First-principles data

[DFT-r2SCAN] BaLaPd2P2 (space group P-3m1), (11-20) surface, 8.4 Å film (remark: doubtful): electronic density of states near the Fermi level (within about 0.2 eV) = 0.604 states/eV per atom
[WC] AlCoY2 (space group P4/mmm, #123), (110) face, slab thickness = 7.2 Å: net magnetization = 0.1 Bohr magnetons per atom
[DFT-HSE06] Ge3Si (space group P21/m, #11), As on the Ge site (site 4 of 6), 1-in-24 replacement: calculated width of the largest electronic gap close to EF = 0.395 eV, calculated gap between the highest occupied and lowest unoccupied levels = 0.000 eV
[DFT-HSE06] AuCs5As2 (space group R-3m, #166): bulk modulus K = 16 GPa
[DFT-PBEsol] InSn2, (001) film, about 7 Å thick, with Pb for the outermost Sn: average nearest-neighbor distance ⟨dNN⟩ = 3.270 angstrom, separation of the outermost nuclei along the surface normal = 4.906 angstrom, substituent–host nearest-neighbor distance in the film = 3.371 angstrom
[PET-MAD-S 1.6 (machine-learned potential)] Al3Ag7 (space group P-1, #2): formation energy per atom = 0.0 eV atom⁻¹
[DFT-PBEsol] K4AgCl5 (space group I4): V/N = 28 Å^3/atom
[DFT-HSE06] RbLiTeCl6 (space group P312), (11-20) surface, 9.9 Å film: electron affinity (EA) = 4.2 eV
[DFT (LDA)] magnesiocoulsonite (V2MgO4), Ca on the vanadium site, 25% Ca substitution (remark: not the ground state): electronic density of states near the Fermi level (within about 0.4 eV) = 0.581 states/eV per atom, spin polarization near the Fermi level = 78.73 %, net spin magnetic moment per cell = 4.945 μB, maximum local spin moment = 1.214 μB
[DFT-r2SCAN] GaZr2SeS3 (space group C2/m, #12): electronic density of states near the Fermi level (within about 0.4 eV) = 0.316 states/eV per atom
[DFT-r2SCAN] NiAs-type TiSe, W on the Ti site, 1-in-18 replacement: unit-cell edge length a = 3.422 angstrom, lattice parameter c = 6.740 angstrom, average distance from the impurity site to the 6 nearest atoms = 2.615 angstrom, change in cell volume per atom = -0.396 %
[DFT-HSE06] NiFe2Mn (space group P3m1, #156), (11-20) face, slab thickness = 7.3 Å: net magnetization = 2.8 Bohr magnetons per atom